Relaxed structures from a DFT study of these cases:
- MoO2Cl2 adsorbed on a full inhibitor layer of octylphosphonic acid (bound by OctPO3H2 + OH* → PC8H18O3* + H2O; 4.1 per nm²) on amorphous SiO2 with 4.1 OH per nm²
- the reaction [C8H17O3P]H* + MoO2Cl2 → [C8H17O3P]MoO2Cl* + HCl at a full inhibitor layer of octylphosphonic acid (bound by OctPO3H2 + OH* → PC8H18O3* + H2O; 4.1 per nm²) on amorphous SiO2 with 4.1 OH per nm²
- MoO2Cl2 adsorbed on a full inhibitor layer of octylphosphonic acid (bound by OctPO3H2 + OH* → PC8H18O3* + H2O; 4.1 per nm²), less one molecule per cell, on amorphous SiO2 with 4.1 OH per nm²
- the reaction O-H* + MoO2Cl2 → O-MoO2Cl* + HCl at a full inhibitor layer of octylphosphonic acid (bound by OctPO3H2 + OH* → PC8H18O3* + H2O; 4.1 per nm²), less one molecule per cell, on amorphous SiO2 with 4.1 OH per nm²

They can include metastable forms and reference structures, such as a clean host or a free molecule. Learned potentials proposed many of the starting structures, and made any amorphous part.

A slab (C48Cl2H114MoO74P6Si29), relaxed in r2SCAN+rVV10 with the first 34 atoms held:
274
Lattice="12.0481 0 0 -0.1842 12.0409 0 0 0 35" pbc="T T F"
H 6.495 8.504 6
H 1.397 2.37 6.221
H 5.891 4.253 6.189
H 11.44 11.547 6.236
O 0.269 11.591 6.618
O 0.771 2.226 6.933
O 8.161 3.645 7.092
H 10.633 4.226 7.212
Si 6.606 3.958 7.436
Si 6.571 8.685 7.449
Si 0.771 0.764 7.654
O 7.192 10.182 7.743
H 2.94 4.14 7.884
Si 9.444 3.98 8.027
O 5.941 2.668 8.147
O 7.549 7.546 8.092
O 5.076 8.57 8.086
O 2.237 0.405 8.21
O 6.488 5.182 8.481
O 9.145 0.083 8.704
O 11.695 0.874 8.784
O 9.067 5.368 8.81
O 3.884 10.753 8.875
O 9.703 2.679 8.951
Si 7.654 6.183 8.968
Si 7.948 10.878 9.001
Si 3.326 0.06 9.346
Si 10.2 1.178 9.301
Si 4.285 9.267 9.312
O 8.806 9.659 9.647
O 2.968 8.441 9.835
O 6.863 11.426 10.101
O 5.329 9.28 10.562
O 2.308 11.819 10.685
Si 2.989 4.296 9.33
O 2.929 5.886 9.49
O 4.469 1.173 9.666
Si 5.359 2.531 9.686
O 4.373 3.766 9.975
O 1.788 3.556 10.133
O 7.348 6.426 10.547
Si 2.823 7.031 10.596
O 10.284 1.071 10.905
O 6.471 2.653 10.901
Si 9.217 9.473 11.204
O 1.391 6.859 11.338
O 10.72 9.979 11.426
O 11.703 3.236 11.523
O 4.137 7.015 11.562
O 9.004 3.171 11.741
Si 1.272 3.314 11.653
O 8.998 7.978 11.74
Si 7.112 11.464 11.69
Si 10.412 2.356 11.894
Si 4.95 8.392 11.904
Si 7.665 7.079 11.996
Si 1.993 0.31 12.122
Si 7.579 2.464 12.087
O 8.257 10.421 12.082
O 7.825 0.866 12.152
O 1.958 1.94 12.22
O 0.292 11.862 12.296
O 6.394 7.993 12.504
O 1.619 4.601 12.593
O 5.823 11.081 12.59
Si 11.453 10.596 12.72
Si 1.108 6.138 12.776
O 3.897 9.206 12.84
O 7.95 6.064 13.208
O 0.332 9.383 13.235
O 11.616 6.178 13.325
O 2.699 11.603 13.261
O 10.637 1.834 13.395
O 7.339 2.826 13.685
O 1.867 7.163 13.803
O 10.394 11.2 13.81
Si 3.289 10.243 13.927
Si 5.877 11.181 14.212
Si 10.367 0.647 14.438
Si 1.093 8.498 14.358
O 6.259 0.678 14.512
O 4.057 4.85 14.491
O 7.137 10.252 14.708
H 3.13 4.67 14.813
Si 7.935 6.369 14.845
Si 11.061 6.667 14.795
O 9.526 7.044 14.801
Si 7.449 1.693 14.861
O 6.302 5.72 14.914
O 2.24 9.491 14.914
O 4.525 10.654 14.877
O 8.857 0.889 14.986
O -0.073 7.928 15.327
O 7.292 7.843 15.431
O 1.644 4.519 15.493
O 11.482 0.847 15.61
P 4.986 5.403 15.617
H 4.434 7.723 15.624
H 9.789 9.469 15.653
O 11.346 5.482 15.898
P 7.461 9.289 15.888
O 8.42 5.304 16.048
H 3.15 6.714 16.255
C 4.23 6.887 16.3
O 7.043 2.157 16.383
P 0.55 4.701 16.471
C 9.077 9.673 16.452
H 9.084 10.754 16.621
O 5.148 4.394 16.744
H 4.681 2.895 16.848
P 11.833 0.171 17.008
O 4.635 1.902 17.035
H 10.919 3.406 16.99
O 11.947 3.381 16.972
O 6.425 9.508 17.003
O 11.624 10.743 16.996
H 2.121 0.128 17.062
O 9.452 3.31 17.135
O 5.953 11.912 17.136
H 6.193 10.506 17.153
P 6.057 1.341 17.345
H 1.567 1.793 17.256
P 8.664 4.567 17.387
H 6.435 4.385 17.484
H 3.791 9.175 17.535
C 1.383 0.765 17.559
H 10.283 1.595 17.682
H 1.475 6.538 17.698
C 4.672 7.214 17.727
H 5.745 7.416 17.737
H 10.501 8.735 17.713
C 9.429 8.927 17.747
H 8.921 7.959 17.772
O 10.711 0.768 17.971
C 1.103 5.542 17.955
O 7.279 4.386 18.072
H 3.082 4.672 18.07
H 10.339 6.107 18.186
C 3.913 8.411 18.309
H 4.523 6.335 18.359
C 9.506 5.56 18.629
H 0.24 5.681 18.612
H 2.898 8.09 18.574
C 2.17 4.706 18.672
H 1.821 3.67 18.76
H 8.196 0.391 18.902
H 9.512 10.738 18.857
C 6.478 1.688 19.04
H 8.58 2.095 18.981
H 8.789 6.294 19.003
C 9.081 9.742 18.99
C 1.467 0.587 19.084
H 7.994 9.869 19.055
H 3.295 11.88 19.136
H 5.395 9.703 19.189
H 6.235 2.716 19.309
C 7.919 1.33 19.39
H 3.364 1.571 19.351
H 10.73 3.956 19.4
H 0.831 11.669 19.365
C 4.584 9.051 19.529
C 2.889 0.624 19.627
H 5.786 1.03 19.575
H 0.859 1.36 19.57
H 11.453 8.205 19.691
C 9.97 4.65 19.776
H 11.569 9.935 19.864
H 2.714 6.302 20.013
H 3.861 9.705 20.029
H 9.131 4.03 20.111
C 2.475 5.234 20.067
H 5.866 7.397 20.052
H 4.566 4.744 20.28
C 11.133 9.041 20.326
C 9.612 9.166 20.3
C 5.164 8.078 20.548
H 9.152 8.193 20.513
H 3.474 3.409 20.606
H 11.322 6.092 20.642
H 10.003 0.114 20.657
H 1.567 5.156 20.681
C 3.61 4.488 20.757
C 8.153 1.193 20.889
H 10.205 1.832 20.877
C 10.528 5.41 20.972
H 4.371 7.446 20.965
C 2.938 0.434 21.141
H 1.646 9.376 21.063
H 9.299 9.829 21.117
C 9.621 0.971 21.225
H 1.363 7.656 21.189
H 4.716 11.589 21.194
H 7.554 0.358 21.276
H 6.62 9.495 21.252
H 4.89 1.281 21.437
H 7.79 2.091 21.409
H 9.746 6.046 21.406
H 2.211 11.559 21.412
H 2.397 1.255 21.632
H 11.819 3.803 21.572
C 4.356 0.36 21.694
C 1.172 8.612 21.691
C 5.897 8.786 21.679
C 11.716 8.86 21.721
C 11.081 4.472 22.037
H 7.332 7.227 22.017
H 11.217 8.028 22.234
C 3.679 4.759 22.255
H 5.188 9.39 22.261
H 11.502 9.755 22.321
H 10.278 3.822 22.408
H 3.791 5.835 22.435
H 11.661 11.965 22.418
H 4.76 2.946 22.574
C 6.631 7.829 22.608
C 9.877 0.752 22.709
H 5.77 4.375 22.661
H 2.716 4.477 22.699
H 11.833 1.634 22.787
H 0.468 5.867 22.818
C 4.788 3.974 22.947
C 11.359 0.68 23.049
H 5.912 7.121 23.036
H 2.894 8.409 23.008
H 9.194 11.868 23.033
C 1.82 8.608 23.068
C 4.426 0.157 23.2
C 11.735 5.197 23.204
H 6.261 11.458 23.227
H 9.412 1.562 23.287
H 8.113 9.245 23.312
H 6.315 1.141 23.502
H 3.764 11.245 23.463
H 1.687 9.573 23.565
C 5.849 0.178 23.744
H 3.837 0.936 23.702
H 0.962 3.549 23.685
H 10.994 5.845 23.688
H 1.375 7.845 23.714
C 7.381 8.544 23.723
C 0.308 4.247 24.221
H 1.444 11.756 24.249
H 7.917 7.842 24.364
H 6.695 9.115 24.354
C 11.628 0.371 24.516
O 8.018 3.539 24.514
C 4.669 3.934 24.468
H 1.472 1.412 24.682
H 3.665 3.586 24.735
H 11.575 3.629 24.679
H 1.914 5.532 24.837
H 4.257 6.049 24.794
H 11.034 11.423 24.755
C 1.06 0.416 24.864
H 5.361 3.18 24.856
H 5.956 5.621 24.92
H 11.08 1.087 25.14
C 4.942 5.272 25.143
C 5.721 11.98 25.245
C 1.119 4.944 25.311
H 5.298 11.005 25.504
H 6.746 12.008 25.622
H 11.852 6.646 25.668
H 5.328 0.697 25.782
H 1.242 0.166 25.911
H 1.623 4.185 25.919
Mo 8.369 3.817 26.132
H 4.835 5.207 26.228
C 0.295 5.844 26.223
O 9.829 3.054 26.446
Cl 8.609 6.02 26.504
H 11.569 5.268 26.736
H 0.922 6.31 26.986
Cl 6.79 2.916 27.451

A slab (C48Cl2H114MoO74P6Si29), relaxed in r2SCAN+rVV10 with the first 34 atoms held:
274
Lattice="12.0481 0 0 -0.1842 12.0409 0 0 0 35" pbc="T T F"
H 6.495 8.504 6
H 1.397 2.37 6.221
H 5.891 4.253 6.189
H 11.44 11.547 6.236
O 0.269 11.591 6.618
O 0.771 2.226 6.933
O 8.161 3.645 7.092
H 10.633 4.226 7.212
Si 6.606 3.958 7.436
Si 6.571 8.685 7.449
Si 0.771 0.764 7.654
O 7.192 10.182 7.743
H 2.94 4.14 7.884
Si 9.444 3.98 8.027
O 5.941 2.668 8.147
O 7.549 7.546 8.092
O 5.076 8.57 8.086
O 2.237 0.405 8.21
O 6.488 5.182 8.481
O 9.145 0.083 8.704
O 11.695 0.874 8.784
O 9.067 5.368 8.81
O 3.884 10.753 8.875
O 9.703 2.679 8.951
Si 7.654 6.183 8.968
Si 7.948 10.878 9.001
Si 3.326 0.06 9.346
Si 10.2 1.178 9.301
Si 4.285 9.267 9.312
O 8.806 9.659 9.647
O 2.968 8.441 9.835
O 6.863 11.426 10.101
O 5.329 9.28 10.562
O 2.308 11.819 10.685
Si 2.987 4.295 9.33
O 2.924 5.885 9.491
O 4.469 1.173 9.667
Si 5.358 2.532 9.685
O 4.372 3.766 9.975
O 1.788 3.554 10.135
O 7.349 6.426 10.548
Si 2.823 7.031 10.595
O 10.285 1.071 10.906
O 6.47 2.655 10.899
Si 9.22 9.473 11.204
O 1.392 6.862 11.34
O 10.723 9.979 11.426
O 11.704 3.236 11.526
O 4.138 7.014 11.56
O 9.003 3.172 11.738
Si 1.272 3.314 11.654
O 8.998 7.98 11.743
Si 7.115 11.462 11.69
Si 10.411 2.356 11.894
Si 4.95 8.392 11.903
Si 7.664 7.081 11.998
Si 1.996 0.31 12.124
Si 7.578 2.465 12.084
O 8.264 10.425 12.081
O 7.821 0.867 12.152
O 1.959 1.94 12.222
O 0.296 11.861 12.302
O 6.393 7.995 12.506
O 1.619 4.601 12.595
O 5.831 11.066 12.592
Si 11.453 10.597 12.722
Si 1.108 6.139 12.776
O 3.89 9.204 12.833
O 7.947 6.07 13.214
O 0.327 9.381 13.24
O 11.616 6.179 13.326
O 2.706 11.605 13.262
O 10.632 1.836 13.396
O 7.336 2.829 13.681
O 1.867 7.161 13.806
O 10.393 11.202 13.811
Si 3.291 10.241 13.925
Si 5.884 11.176 14.214
Si 10.362 0.649 14.438
Si 1.094 8.498 14.359
O 6.254 0.678 14.495
O 4.054 4.863 14.511
O 7.155 10.266 14.722
H 3.128 4.68 14.832
Si 11.062 6.668 14.796
O 9.527 7.049 14.802
Si 7.441 1.693 14.854
O 6.299 5.736 14.924
Si 7.935 6.379 14.85
O 2.24 9.493 14.913
O 4.534 10.637 14.874
O 8.851 0.89 14.987
O -0.069 7.926 15.331
O 7.298 7.855 15.443
O 1.64 4.514 15.506
O 11.476 0.851 15.61
P 4.983 5.426 15.632
H 4.429 7.742 15.611
H 9.811 9.473 15.644
O 11.341 5.48 15.898
P 7.484 9.301 15.9
O 8.416 5.315 16.055
H 3.146 6.741 16.256
C 4.227 6.916 16.3
O 7.022 2.153 16.373
P 0.545 4.708 16.48
C 9.108 9.665 16.453
H 9.122 10.743 16.642
H 4.666 2.926 16.845
O 5.144 4.425 16.766
P 11.829 0.186 17.015
O 4.606 1.931 17.012
H 10.914 3.405 16.989
O 11.941 3.395 17
O 6.464 9.535 17.026
O 11.646 10.758 17.013
O 9.443 3.297 17.104
H 6.201 10.532 17.15
O 5.885 11.916 17.101
H 2.109 0.127 17.159
H 1.574 1.809 17.181
P 6.018 1.344 17.321
P 8.661 4.553 17.379
H 6.431 4.389 17.491
H 3.772 9.223 17.47
C 1.364 0.816 17.572
H 10.256 1.592 17.667
H 1.444 6.57 17.69
C 4.66 7.273 17.723
H 5.731 7.479 17.737
H 8.984 7.92 17.735
H 10.551 8.722 17.688
C 9.476 8.897 17.732
O 10.685 0.767 17.961
C 1.099 5.566 17.954
O 7.282 4.366 18.071
H 3.107 4.768 18.056
H 10.35 6.07 18.193
C 3.886 8.479 18.265
H 4.509 6.408 18.373
H 2.868 8.157 18.519
C 9.514 5.523 18.63
H 0.241 5.686 18.621
H 1.887 3.709 18.727
C 2.195 4.758 18.658
H 8.147 0.352 18.857
H 8.55 2.051 18.939
H 9.515 10.689 18.875
C 6.445 1.668 19.019
H 8.803 6.258 19.013
C 9.122 9.676 18.997
C 1.406 0.782 19.109
H 5.331 9.819 19.14
H 8.033 9.764 19.081
H 3.335 1.719 19.304
H 6.215 2.697 19.299
H 3.2 12.014 19.267
C 7.885 1.292 19.352
H 10.725 3.898 19.373
H 0.813 1.617 19.502
C 4.524 9.162 19.48
H 0.732 11.911 19.471
H 5.751 1.012 19.552
H 11.618 8.369 19.623
C 2.82 0.824 19.671
C 9.974 4.595 19.762
H 3.778 9.817 19.947
H 2.612 6.362 20.038
H 11.576 10.073 19.981
H 9.13 3.98 20.095
C 2.48 5.274 20.064
H 5.835 7.561 20.092
H 4.616 5.03 20.254
C 9.691 9.097 20.292
C 11.217 9.099 20.336
H 3.701 3.554 20.495
H 9.312 8.081 20.459
C 5.098 8.236 20.545
H 9.954 0.031 20.577
H 11.344 6.015 20.633
C 3.701 4.63 20.71
H 1.598 5.092 20.692
C 8.131 1.145 20.847
H 10.198 1.736 20.841
C 10.548 5.334 20.963
H 4.31 7.595 20.959
H 1.64 8.095 20.989
H 9.314 9.698 21.13
H 7.512 0.327 21.238
C 2.862 0.782 21.196
C 9.595 0.88 21.169
H 6.511 9.699 21.248
H 1.623 9.805 21.344
H 4.572 11.814 21.288
H 4.868 1.515 21.41
H 7.798 2.051 21.373
H 9.776 5.969 21.414
H 11.814 3.692 21.529
H 2.39 1.688 21.605
H 2.069 11.984 21.556
C 4.279 0.653 21.741
C 1.277 8.832 21.715
C 11.801 8.819 21.716
C 5.771 9.006 21.674
C 11.102 4.376 22.011
H 11.443 7.85 22.085
C 3.737 4.825 22.221
H 7.216 7.504 22.19
H 5.028 9.635 22.183
H 11.609 11.781 22.348
H 10.291 3.744 22.395
H 11.43 9.567 22.429
H 5.176 3.263 22.46
H 3.622 5.89 22.459
C 9.846 0.615 22.645
H 5.864 4.868 22.592
H 11.823 1.446 22.73
H 2.86 4.323 22.652
C 6.451 8.107 22.696
H 0.572 5.69 22.767
C 4.994 4.26 22.873
H 9.143 11.735 22.943
C 11.324 0.502 22.984
H 2.984 8.611 23.048
H 5.716 7.398 23.089
C 1.892 8.553 23.08
H 9.399 1.418 23.244
C 11.799 5.081 23.166
C 4.377 0.547 23.256
H 6.155 11.715 23.275
H 6.339 1.417 23.419
H 1.624 7.556 23.438
H 7.839 9.582 23.471
H 11.102 5.784 23.638
H 3.669 11.685 23.595
H 3.852 1.393 23.718
H 0.882 3.337 23.674
C 5.818 0.512 23.752
C 7.082 8.885 23.842
H 1.541 9.271 23.825
C 0.311 4.112 24.2
H 1.377 11.51 24.185
C 11.581 0.175 24.448
C 4.905 4.151 24.393
H 6.33 9.47 24.378
H 1.45 1.166 24.626
O 8.304 3.187 24.593
H 7.565 8.224 24.563
H 3.974 3.635 24.657
H 11.534 3.582 24.696
H 2.058 5.232 24.725
H 10.96 11.237 24.681
C 1.011 0.181 24.803
H 5.712 3.506 24.752
H 4.187 6.174 24.781
H 5.929 5.983 24.944
H 11.048 0.9 25.074
C 4.969 5.489 25.12
C 1.216 4.762 25.244
C 5.929 0.389 25.264
H 0.114 6.619 25.535
H 6.973 0.343 25.585
H 5.248 11.525 25.624
H 5.462 1.242 25.764
H 1 11.961 25.849
H 1.649 3.981 25.877
Cl 8.893 6.037 25.973
Mo 8.505 3.828 26.133
C 0.529 5.798 26.123
H 4.853 5.361 26.198
H 11.758 5.351 26.692
H 1.231 6.229 26.839
O 7.07 3.576 26.961
Cl 10.154 2.743 27.211

A slab (C48Cl2H114MoO74P6Si29), relaxed in r2SCAN+rVV10 with the first 34 atoms held:
274
Lattice="12.0481 0 0 -0.1842 12.0409 0 0 0 35" pbc="T T F"
H 6.495 8.504 6
H 1.397 2.37 6.221
H 5.891 4.253 6.189
H 11.44 11.547 6.236
O 0.269 11.591 6.618
O 0.771 2.226 6.933
O 8.161 3.645 7.092
H 10.633 4.226 7.212
Si 6.606 3.958 7.436
Si 6.571 8.685 7.449
Si 0.771 0.764 7.654
O 7.192 10.182 7.743
H 2.94 4.14 7.884
Si 9.444 3.98 8.027
O 5.941 2.668 8.147
O 7.549 7.546 8.092
O 5.076 8.57 8.086
O 2.237 0.405 8.21
O 6.488 5.182 8.481
O 9.145 0.083 8.704
O 11.695 0.874 8.784
O 9.067 5.368 8.81
O 3.884 10.753 8.875
O 9.703 2.679 8.951
Si 7.654 6.183 8.968
Si 7.948 10.878 9.001
Si 3.326 0.06 9.346
Si 10.2 1.178 9.301
Si 4.285 9.267 9.312
O 8.806 9.659 9.647
O 2.968 8.441 9.835
O 6.863 11.426 10.101
O 5.329 9.28 10.562
O 2.308 11.819 10.685
Si 2.989 4.295 9.33
O 2.932 5.886 9.488
O 4.47 1.172 9.667
Si 5.36 2.53 9.686
O 4.372 3.764 9.976
O 1.787 3.556 10.133
O 7.346 6.427 10.546
Si 2.826 7.03 10.593
O 10.283 1.068 10.906
O 6.472 2.652 10.901
Si 9.219 9.472 11.203
O 1.392 6.86 11.332
O 10.721 9.979 11.427
O 11.703 3.23 11.523
O 4.139 7.014 11.56
O 9.005 3.167 11.744
Si 1.271 3.313 11.652
O 8.999 7.977 11.738
Si 7.113 11.461 11.69
Si 10.412 2.35 11.898
Si 4.95 8.392 11.904
Si 7.663 7.081 11.994
Si 1.993 0.31 12.123
Si 7.579 2.462 12.088
O 8.259 10.42 12.082
O 7.822 0.864 12.154
O 1.96 1.94 12.219
O 0.292 11.864 12.297
O 6.395 7.997 12.504
O 1.613 4.603 12.59
O 5.826 11.071 12.592
Si 11.454 10.597 12.72
Si 1.104 6.141 12.768
O 3.893 9.204 12.837
O 7.945 6.066 13.205
O 0.334 9.384 13.233
O 11.608 6.189 13.307
O 2.699 11.601 13.262
O 10.639 1.829 13.4
O 7.336 2.823 13.686
O 1.863 7.16 13.801
O 10.396 11.197 13.815
Si 3.287 10.24 13.927
Si 5.879 11.175 14.214
Si 10.368 0.644 14.445
Si 1.091 8.496 14.355
O 6.258 0.673 14.508
O 4.042 4.887 14.498
O 7.141 10.255 14.721
H 3.117 4.699 14.82
Si 7.928 6.377 14.841
Si 11.052 6.672 14.778
O 9.518 7.057 14.795
Si 7.446 1.689 14.86
O 6.291 5.742 14.913
O 2.239 9.487 14.915
O 4.526 10.646 14.876
O 8.857 0.887 14.99
O -0.077 7.926 15.321
O 7.293 7.848 15.448
O 1.635 4.518 15.476
O 11.482 0.839 15.62
P 4.98 5.423 15.624
H 4.442 7.748 15.669
H 9.788 9.473 15.682
O 11.33 5.472 15.867
P 7.46 9.294 15.905
O 8.416 5.295 16.023
H 3.155 6.737 16.288
C 4.236 6.903 16.332
O 7.031 2.151 16.38
P 0.537 4.704 16.447
C 9.073 9.677 16.477
H 9.08 10.757 16.648
O 5.145 4.402 16.739
H 4.668 2.904 16.836
P 11.835 0.168 17.022
O 4.616 1.912 17.019
H 10.914 3.399 16.967
O 11.941 3.383 16.957
O 6.419 9.513 17.015
O 11.624 10.74 17.017
H 2.127 0.144 17.059
O 9.445 3.3 17.107
O 5.917 11.914 17.135
H 6.177 10.511 17.159
P 6.033 1.344 17.336
H 1.557 1.799 17.286
P 8.662 4.559 17.362
H 6.432 4.385 17.471
C 1.385 0.764 17.573
H 3.82 9.181 17.593
H 10.283 1.595 17.683
H 1.467 6.549 17.654
H 10.493 8.733 17.742
C 4.68 7.209 17.764
H 5.755 7.403 17.778
H 8.909 7.963 17.796
C 9.421 8.929 17.773
C 1.078 5.563 17.923
O 10.713 0.773 17.981
O 7.281 4.384 18.054
H 3.05 4.684 18.107
H 10.332 6.111 18.155
H 4.524 6.323 18.386
C 3.931 8.406 18.358
C 9.512 5.549 18.601
H 0.207 5.728 18.564
H 2.911 8.093 18.616
C 2.117 4.727 18.677
H 1.76 3.693 18.76
H 8.161 0.38 18.887
H 8.564 2.08 18.943
H 9.514 10.734 18.891
C 6.459 1.696 19.029
H 8.79 6.269 18.992
C 9.072 9.741 19.017
C 1.485 0.563 19.095
H 7.986 9.879 19.072
H 3.341 11.927 19.138
H 6.227 2.728 19.292
H 10.78 3.966 19.347
H 5.449 9.639 19.255
C 7.899 1.327 19.368
H 3.348 1.612 19.365
H 0.888 11.623 19.359
C 2.908 0.646 19.636
H 5.765 1.048 19.572
H 0.852 1.304 19.597
C 4.605 9.025 19.586
C 9.995 4.628 19.73
H 11.452 8.244 19.734
H 9.172 3.973 20.04
H 2.631 6.329 20.019
H 11.538 9.967 19.985
C 2.366 5.268 20.076
H 5.809 7.325 20.144
H 3.9 9.713 20.069
C 9.582 9.156 20.332
H 4.433 4.765 20.434
C 11.103 9.047 20.395
H 9.127 8.174 20.521
H 9.968 0.082 20.604
H 1.427 5.22 20.642
C 5.126 8.037 20.623
H 3.315 3.435 20.681
H 11.288 6.085 20.665
H 10.215 1.791 20.825
C 3.444 4.513 20.839
C 8.149 1.199 20.864
C 10.507 5.371 20.955
H 4.3 7.439 21.029
C 2.968 0.45 21.149
C 9.616 0.944 21.18
H 1.346 7.698 21.234
H 1.585 9.429 21.245
H 9.242 9.804 21.15
H 4.785 11.695 21.209
H 7.536 0.384 21.267
H 4.878 1.388 21.45
H 7.814 2.112 21.379
H 9.697 5.97 21.39
H 6.629 9.393 21.35
H 2.285 11.549 21.414
H 2.387 1.241 21.644
H 11.853 3.806 21.559
C 4.387 0.442 21.707
C 1.114 8.608 21.8
C 5.866 8.72 21.766
C 11.651 8.816 21.798
C 11.051 4.412 22.004
H 7.225 7.104 22.146
H 10.264 3.7 22.284
C 3.403 4.792 22.335
H 11.161 7.948 22.257
H 5.172 9.361 22.328
H 11.654 11.898 22.285
H 11.397 9.674 22.433
H 3.439 5.874 22.511
C 9.895 0.706 22.657
H 11.866 1.554 22.704
H 4.581 3.055 22.736
H 2.433 4.455 22.726
C 6.533 7.736 22.718
H 5.478 4.556 22.846
C 11.384 0.601 22.955
H 0.361 5.761 22.98
H 9.201 11.831 22.984
C 4.518 4.087 23.095
H 5.772 7.06 23.124
H 2.806 8.379 23.148
C 4.47 0.246 23.215
C 1.722 8.516 23.192
H 9.462 1.519 23.256
C 11.577 5.101 23.254
H 6.322 11.594 23.273
H 6.335 1.285 23.456
H 8.064 9.075 23.466
H 3.847 11.317 23.486
H 3.853 1.003 23.716
H 10.798 5.753 23.67
C 5.893 0.326 23.753
H 1.303 7.678 23.756
H 1.525 9.424 23.767
H 0.734 3.438 23.899
C 7.281 8.417 23.854
H 1.495 11.637 24.018
Cl 8.001 4.279 24.094
C -0.012 4.122 24.324
C 11.696 0.242 24.401
H 1.548 1.267 24.541
H 7.757 7.693 24.519
H 6.605 9.031 24.457
H 11.193 3.477 24.614
C 4.322 4.067 24.607
H 11.102 11.289 24.621
C 1.14 0.264 24.692
H 3.341 3.628 24.825
H 3.722 6.149 24.831
H 11.176 0.936 25.068
H 5.058 3.391 25.056
H 5.43 5.853 25.146
C 5.967 0.172 25.265
H 1.469 5.346 25.276
C 4.426 5.436 25.268
H 6.996 0.231 25.627
C 0.567 4.793 25.561
H 5.374 11.25 25.582
H 1.181 12.005 25.717
H 5.385 0.951 25.767
H 11.904 5.538 25.934
O 9.238 2.154 26.187
Mo 8.491 3.656 26.201
H 1.618 3.056 26.335
H 4.215 5.38 26.337
C 0.891 3.8 26.669
O 9.587 4.739 26.86
H -0.008 3.262 26.98
Cl 6.674 3.57 27.519
H 1.303 4.298 27.548
